Computed values

Crystal	System	Functional	Remark	Average ECN of Mg	Average Mg–ligand distance in the first coordination shell [Å]	Mean Mg Bader charge [e]	Separation of the closest Mg–V_O pair [Å]	Average change in bond vectors far from the dopants [Å]
free-standing (101) slab of tetragonal (P42/nmc) HfO₂ with 6 cation layers	indexed on a 3.6 × 3.6 × 5.2 Å cell, bare, doped with 1 Mg for Hf and 1 O vacancy per 45 Å² cell, dopants in the middle layers	r2SCAN+rVV10	not checked against measurements; includes the doped film's leaving its phase	5.6	2.123	1.71	2.36	0.55